Simulation summary

BLYP predicts that MnZn2InN [P4/mmm] has a magnetization M of 0.59 μB/atom.
GGA-PBEsol gives CoRh [P-3m1] a magnetization M of 0.88 μB/atom.
DD-r²SCANH predicts that Li2TeF6 [P-31c] has a calculated band gap of 6.85 eV.
GLLB-SC gives Hf2Zr2S5Se3 [Pm] (+4.5% shear strain between [100] and [010]) a calculated band gap of 1.16 eV.
HSE predicts that Sc4RhCo2Cd [R-3m] (remark: doubtful) has a ΔHf of -0.62 eV per atom.
r²SCAN predicts that BaAl2Ga2O7 [P6_3/m] has an orientationally averaged effective hole mass (harmonic average) of 2.276 m₀.
HSE gives Rb2NiBrCl2I [Amm2] (on the lattice of Rb2PdBrCl2I) a calculated lowest direct bandgap of 2.667 eV.
GGA-PBEsol predicts that InSc3O6 [Cm] has an orientationally averaged effective hole mass (harmonic average) of 2.728 m₀.
DFT-LDA predicts that MnFeCo2Ni4 [Pmm2] (-3% biaxial strain in the (001) plane) has a magnetization M of 1.35 μB/atom.
GGA-PBEsol gives MnNi2Ga3 [P4/mmm] (remark: not the ground state) an incompressibility of 167 GPa.
rVV10 predicts that C6F4BrNO [P2_1] has an incompressibility of 12 GPa.
GGA-PBEsol predicts that Fe2Pd6Au [Fmmm] (spins ferromagnetic) has a calculated band gap of 0.00 eV.
PET-OMAD-S (machine-learned potential) predicts that BeCd3Te3S [R3m] has a cell volume per atom of 28.3 Å³/atom.
r²SCAN predicts that Pb2Hg3Se2Te3 [C2/m] has a ΔHf of -0.24 eV per atom.
SevenNet-l3i5 (machine-learned potential) predicts that Ca4Fe4P4CN3 [I4mm] has a cell volume per atom of 14.0 Å³/atom.
MACE-MPA-0 (machine-learned potential) gives Sc3S4 [I-43d] a lowest zone-centre optic mode frequency (negative when imaginary) of 49.03 cm⁻¹.
HSE06+D3(BJ) gives CH3F2NOS [P-1] (remark: doubtful) an orientationally averaged effective hole mass (harmonic average) of 6.549 m₀.
r²SCAN gives LaY5Bi6 [C2/m] a minimum first-shell distance around Y of 3.132 angstrom and a longest Y–X distance (X = first-shell neighbor) of 3.195 angstrom.
GGA-PBEsol predicts that RaMnSO6 [P312] (at 6 GPa) has a calculated band gap of 0.78 eV.
GGA-PBEsol gives LiAg2VS3Se [Cm] a calculated band gap of 0.59 eV.
GGA-PBEsol gives Ti2Ru [P-3m1] a density of states within about 0.2 eV of the Fermi energy of 1.051 states/eV per atom, a spin polarisation of the electronic states near the Fermi level of -1.90 %, a G_VRH of 62.41 GPa, a Hill-averaged Young's modulus of 168.0 GPa, an elastic stiffness coefficient c11 of 262.6 GPa and an elastic stiffness coefficient c12 of 144.1 GPa.
r²SCAN predicts that Co2Pt2Ni [Imm2] (-0.75% biaxial strain in the (001) plane) has a magnetization M of 1.06 μB/atom.
mBEEF gives LaAu2CdGa2 [P-3m1] (+3% uniaxial strain along [0001]) a density of states within about 0.2 eV of the Fermi energy of 0.475 states/eV per atom.
GGA-PBEsol gives Ag2Cr2SnS6 [C2/m] (C2/m order with 33% unlike pairs) (remark: doubtful: the cells may differ in a second way, such as a distortion that only some of them made, so their differences needn't come from the stated change) a ΔHf of -0.45 eV per atom.
GGA-PBEsol gives Ag5Si [Amm2] (+3% uniaxial strain along [100]) a cell volume per atom of 16.5 Å³/atom.
HSE gives Ti5Zn2Al [I4/mmm] a density of states within about 0.2 eV of the Fermi energy of 0.673 states/eV per atom, a G_VRH of 62.73 GPa, a Hill-averaged Young's modulus of 159.7 GPa, an elastic stiffness coefficient c11 of 180.3 GPa, an elastic stiffness coefficient c12 of 88.24 GPa and an elastic stiffness coefficient c13 of 87.25 GPa.
r²SCAN+D3(BJ) predicts that SbAlCl6 [C2/m] (-0.5% biaxial strain in the (010) plane) has a cell volume per atom of 29.1 Å³/atom.
PET-MAD-S 1.6 (machine-learned potential) gives Lu6O3N2 [C2/m] (+1.5% biaxial strain in the (100) plane) a cell volume per atom of 14.9 Å³/atom.
GGA-PBEsol gives an isolated sheet of GeSb2Te4 (+2% uniaxial strain along a shortest lattice vector) (remark: doubtful: the gap is so narrow that the bands may be inverted) an electron effective mass of 0.10 m₀.
DFT-LDA gives SnGe4Te5 [Cm] (+2% uniaxial strain along [100]) an orientationally averaged effective hole mass (harmonic average) of 0.086 m₀.
r²SCAN gives CsRbI2O6 [Pm] an energy at which optical absorption first reaches 10 per micrometre of 3.930 eV, an optical reflectivity at a wavelength of 589 nm of 10.90 %, a refractive index n (λ = 589 nm) of 1.986, an optical extinction coefficient at a wavelength of 589 nm of 0.000, a refractive index n (λ = 193 nm) of 1.811 and an optical extinction coefficient at a wavelength of 193 nm of 0.705.
DFT-LDA gives ScMnCu2 [P4/mmm] a cell volume per atom of 12.8 Å³/atom.